BEEF-vdW run on Zr10Si7 (space group P-31m), Sn substituting for Si (6-fold site), 1 in 21 (remark: doubtful: it includes the strain energy of another functional's geometry) finished: substitution energy = 2.13 eV
PBEsol run on O5RuW (space group Amm2, No. 38), substitutional S impurity at the O site (next to 2 Ru and 1 W), 1 of 20 replaced (remark: doubtful: two programs disagree under PBEsol) finished: substitution energy = 2.80 eV
WC run on GePt4Si3Ti4 (space group I-42m, No. 121), substitutional Pb impurity at the Si site (site 2 of 2), 1 of 6 replaced (remark: doubtful: it includes the strain energy of another functional's geometry) finished: substitution energy = 1.93 eV
r2SCAN+rVV10 run on CuAu-I-type MnPd, substitutional Mg impurity at the Mn site, 1 of 16 replaced (remark: doubtful: it includes the strain energy of another functional's geometry) finished: substitution energy = -0.26 eV
LDA run on Ba3Sb3Y (space group C2/c, No. 15), substitutional Sr impurity at the Ba site (4-fold site), 1 of 12 replaced (remark: doubtful: it includes the strain energy of another functional's geometry) finished: substitution energy = 0.06 eV
vdW-DF3-opt2 run on thortveitite-type yttrium disilicate, substitutional Pb impurity at the Si site, 1 of 6 replaced finished: substitution energy = 7.80 eV
LDA run on Cd2MgS3 (space group Immm, No. 71), substitutional Br impurity at the S site (site 2 of 2), 1 of 15 replaced (remark: doubtful: it includes the strain energy of another functional's geometry) finished: substitution energy = -0.10 eV
PET-OMat-S (machine-learned potential) run on CaPtSb (space group Pnma), Bi substituting for Sb, 1 in 8 finished: substitution energy = 0.65 eV